trigonal Zn₂Au₂Ba₃P₄ [P3̄m1] by r2SCAN => elastic modulus c11 115 GPa, elastic modulus c12 34.5 GPa, elastic modulus c13 41.9 GPa, elastic modulus c33 105 GPa, elastic modulus c44 35.1 GPa, elastic modulus c14 -2.9 GPa
triclinic C₇H₁₇Cl₂F₃N₂O₄Pt [P1̄] by r2SCAN+rVV10 => theoretical E_gap 2.5 eV